Computed values

orthorhombic FeNi5 in Amm2, neutral vacancy on the Fe sublattice (V_{Fe}), periodic cell with 36 atoms; PBEsol; average outward breathing displacement of the defect's nearest neighbours: -0.034 Å; largest displacement magnitude among host-lattice atoms: 0.106 Å
tetragonal Fe3Pt2Ni7 in P4/mmm, neutral Pt on the Ni site (Pt_{Ni}) (next to 4 Fe, 4 Ni and 4 Pt), periodic cell with 48 atoms; r2SCAN; average outward breathing displacement of the defect's nearest neighbours: 0.051 Å; largest displacement magnitude among host-lattice atoms: 0.069 Å
CaNiCuSi2 in I-4m2, neutral Ni vacancy, 25-atom cell; r2SCAN; average outward breathing displacement of the defect's nearest neighbours: 0.068 Å; largest displacement magnitude among host-lattice atoms: 0.109 Å
monoclinic Rb4NiO4 in C2/m, neutral vacancy on the Rb sublattice (V_{Rb}) (6-fold site), periodic cell with 36 atoms; PBEsol; average outward breathing displacement of the defect's nearest neighbours: 0.208 Å; largest displacement magnitude among host-lattice atoms: 0.762 Å
triclinic Zr7C2N5 in P-1, neutral vacancy on the N sublattice (V_{N}) (site 1 of 3), periodic cell with 28 atoms; r2SCAN; average outward breathing displacement of the defect's nearest neighbours: 0.060 Å; largest displacement magnitude among host-lattice atoms: 0.074 Å
rhombohedral ZnNbF6 in R-3, neutral vacancy on the Nb sublattice (V_{Nb}), periodic cell with 32 atoms; r2SCAN; average outward breathing displacement of the defect's nearest neighbours: 0.593 Å; largest displacement magnitude among host-lattice atoms: 0.643 Å
monoclinic InAl2P2As in Cm, neutral vacancy on the Al sublattice (V_{Al}) (next to 2 As and 2 P), periodic cell with 36 atoms; r2SCAN; average outward breathing displacement of the defect's nearest neighbours: -0.042 Å; largest displacement magnitude among host-lattice atoms: 0.151 Å
cubic MgYPt2 in Fm-3m, neutral vacancy on the Y sublattice (V_{Y}), periodic cell with 32 atoms; r2SCAN; average outward breathing displacement of the defect's nearest neighbours: -0.198 Å; largest displacement magnitude among host-lattice atoms: 0.807 Å
Ti6GaSi in P-6m2, neutral Ti vacancy (site 2 of 2), 24-atom cell; r2SCAN; average outward breathing displacement of the defect's nearest neighbours: -0.051 Å; largest displacement magnitude among host-lattice atoms: 0.219 Å
NiPt in C2/m, neutral Pt vacancy (next to 8 Ni and 4 Pt), 32-atom cell; r2SCAN; average outward breathing displacement of the defect's nearest neighbours: -0.062 Å; largest displacement magnitude among host-lattice atoms: 0.130 Å
trigonal SnPt3S4Se4 in P-3m1, neutral Pt on the S site (Pt_{S}) (site 1 of 2), periodic cell with 36 atoms; r²SCAN+D3(BJ); average outward breathing displacement of the defect's nearest neighbours: -0.062 Å; largest displacement magnitude among host-lattice atoms: 0.220 Å
trigonal HfTiN in P3m1, neutral Ti on the Hf site (Ti_{Hf}), periodic cell with 27 atoms; r2SCAN; average outward breathing displacement of the defect's nearest neighbours: -0.035 Å; largest displacement magnitude among host-lattice atoms: 0.035 Å
tetragonal Mg2VRh5B2 in P4/mbm, neutral vacancy on the Mg sublattice (v_{Mg}), periodic cell with 40 atoms; r2SCAN; average outward breathing displacement of the defect's nearest neighbours: -0.006 Å; largest displacement magnitude among host-lattice atoms: 0.061 Å
orthorhombic NbRuCoNi in Pmmm, neutral Nb on the Co site (Nb_{Co}), periodic cell with 32 atoms; PBEsol; average outward breathing displacement of the defect's nearest neighbours: 0.077 Å; largest displacement magnitude among host-lattice atoms: 0.158 Å
monoclinic Fe5CoGe6 in P2/m, neutral vacancy on the Fe sublattice (V_{Fe}) (site 2 of 4), periodic cell with 24 atoms; r2SCAN; average outward breathing displacement of the defect's nearest neighbours: -0.073 Å; largest displacement magnitude among host-lattice atoms: 0.131 Å
tetragonal Ti2MoSi2 in P4/mbm, neutral Ti on the Mo site (Ti_{Mo}), periodic cell with 40 atoms; r2SCAN; average outward breathing displacement of the defect's nearest neighbours: 0.004 Å; largest displacement magnitude among host-lattice atoms: 0.022 Å
monoclinic Sc4H11F in Cm, neutral vacancy on the Sc sublattice (V_{Sc}) (next to 11 H), periodic cell with 32 atoms; r2SCAN; average outward breathing displacement of the defect's nearest neighbours: -0.229 Å; largest displacement magnitude among host-lattice atoms: 1.688 Å
orthorhombic LaNi4Si in Cmmm, neutral vacancy on the Si sublattice (V_{Si}), periodic cell with 36 atoms; r2SCAN; average outward breathing displacement of the defect's nearest neighbours: 0.032 Å; largest displacement magnitude among host-lattice atoms: 0.129 Å
monoclinic ordered Cd0.75Zn0.25Se0.75Te0.25 in Pm, neutral Zn on the Cd site (Zn_{Cd}) (site 1 of 3), periodic cell with 32 atoms; HSE06; average outward breathing displacement of the defect's nearest neighbours: -0.149 Å; largest displacement magnitude among host-lattice atoms: 0.151 Å
orthorhombic TiCo2B4 in Immm, neutral vacancy on the B sublattice (V_{B}) (3-fold site), periodic cell with 35 atoms; r2SCAN; average outward breathing displacement of the defect's nearest neighbours: 0.073 Å; largest displacement magnitude among host-lattice atoms: 0.201 Å
rhombohedral CsScS2 in R3m, neutral vacancy on the S sublattice (V_{S}) (site 1 of 2), periodic cell with 28 atoms; r2SCAN; average outward breathing displacement of the defect's nearest neighbours: 0.202 Å; largest displacement magnitude among host-lattice atoms: 0.203 Å
monoclinic Ta4Nb2TiC7 in Cm, neutral vacancy on the Nb sublattice (V_{Nb}) (site 1 of 2), periodic cell with 42 atoms; r2SCAN; average outward breathing displacement of the defect's nearest neighbours: 0.035 Å; largest displacement magnitude among host-lattice atoms: 0.121 Å
rhombohedral AgVF6 in R-3, neutral vacancy on the F sublattice (v_{F}), periodic cell with 32 atoms; r2SCAN; average outward breathing displacement of the defect's nearest neighbours: 0.379 Å; largest displacement magnitude among host-lattice atoms: 0.619 Å
orthorhombic W2ReO9 in Cmmm, neutral vacancy on the O sublattice (V_{O}) (site 2 of 4), periodic cell with 24 atoms; r2SCAN; average outward breathing displacement of the defect's nearest neighbours: 0.179 Å; largest displacement magnitude among host-lattice atoms: 0.358 Å